Calculated properties

r2SCAN with HSE06 band edges gives ScGa/SiGe (001) (remark: this method failed its lab check) a Schottky barrier height for electrons of 0.25 eV and a Schottky barrier height for holes of 0.79 eV. r2SCAN with HSE06 band edges gives HfN/O-terminated diamond (110) (remark: this method failed its lab check) a Schottky barrier height for electrons of 4.49 eV and a Schottky barrier height for holes of 0.81 eV. r2SCAN+rVV10 with HSE06 band edges gives Zr (0001)/InGaP2 (112) [zincblende (110)] (remark: this method failed a lab check: a barrier's change between two metals on one substrate) a Schottky barrier height for electrons of 0.61 eV and a Schottky barrier height for holes of 1.17 eV. r2SCAN with hybrid band edges gives a-Al0.6Si0.4O1.7/GaN (remark: a learned potential made the glass; this method failed a lab check: barrier for electrons) a conduction band offset (Al0.6Si0.4O1.7 relative to GaN) of 3.379 eV.